DFT results

hybrid DFT (HSE06) predicts that B2 CoGa (+3% (111) biaxial strain) has a density of states within about 0.2 eV of the Fermi level of 0.292 states/eV per atom, a mean Fermi velocity of 3.809 10⁵ m/s, an energy relative to the unstrained cell of 23.73 meV/atom and a mean in-plane stress, positive in tension of 10.50 GPa. DFT (PBEsol) predicts that the scandium nickel germanide ScNi₂Ge₂ (#139) has a volume of 15 Å³/atom. vdW-DF3-opt1 gives ZrIr₂Li intermetallic (#123) a volume of 15 Å³/atom. AM05 predicts that Ga₃N₂As (#156) (+1% (101̄0) biaxial strain) has a density of states within about 0.4 eV of the Fermi level of 0.101 states/eV per atom.